| Compound | Case | Method | Remark | Solute segregation energy, referenced to a substitutional site in bulk Cu (negative values favour segregation) [eV] |
|---|---|---|---|---|
| Mg at the Σ7 (321)[-111] symmetric tilt grain boundary in fcc Cu | substituting for Cu 2.1 Å from the boundary plane, one solute atom per 0.96 nm² | r²SCAN | this method missed its lab check | -0.23 |